Simulation summary

Compound  Symmetry  Theory  Result
Cs2LiCeI6  Fm-3m  r²SCAN+U  Vzz at the Cs nucleus 0.00 ×10²¹ V/m²; Vzz at the Li nucleus 0.00 ×10²¹ V/m²; Vzz at the Ce nucleus 0.00 ×10²¹ V/m²; Vzz at the I nucleus 12.4 ×10²¹ V/m²; iodine electric field gradient (EFG) asymmetry parameter 0.00; size of the I NMR quadrupolar coupling CQ 206 MHz
CeNi2Sb2  P4/nmm  DFT (r2SCAN)  DOS(EF) 0.49 per eV per atom
Tl4CrBr7  C2/m  r²SCAN+U+rVV10  maximum ρλ over the transport axes 398 ×10⁻¹⁶ Ω m²; current spin polarisation P 91 %
Rb2Ag2SrBr6  C2/m  DFT (r2SCAN)  band gap Eg neglecting spin-orbit coupling (r2SCAN) 3.06 eV
CrNi12Ge3  P4/mmm  DFT (r2SCAN)  Ge 4p orbital occupancy per atom 3.1; DOS-weighted average of E − EF over occupied Ge 4p states -4.99 eV
(NO)(IF5)(NO3)  P-1  r²SCAN+rVV10  N 2p orbital occupancy per atom 2.1; VBM-referenced center of mass of the occupied N 2p partial DOS -7.90 eV; I 5p orbital occupancy per atom 1.8; VBM-referenced center of mass of the occupied I 5p partial DOS -6.54 eV; O 2p orbital occupancy per atom 4.1; VBM-referenced center of mass of the occupied O 2p partial DOS -3.94 eV
Ca2Rh2B  C2/c  DFT (r2SCAN)  imaginary part of the interband dielectric function at 0.5 eV 43; imaginary part of the interband dielectric function at 0.75 eV 30; imaginary part of the interband dielectric function at 1 eV 19; imaginary part of the interband dielectric function at 1.25 eV 20; imaginary part of the interband dielectric function at 1.5 eV 18; imaginary part of the interband dielectric function at 2 eV 17
CsGdMgSe3  Cmcm  r²SCAN+rVV10  Cs 5p orbital occupancy per atom 6.0; VBM-referenced center of mass of the occupied Cs 5p partial DOS -7.69 eV; Gd 5d orbital occupancy per atom 1.8; Gd 4f orbital occupancy per atom 7.1; VBM-referenced center of mass of the occupied Gd 4f partial DOS -4.26 eV; Se 4p orbital occupancy per atom 5.0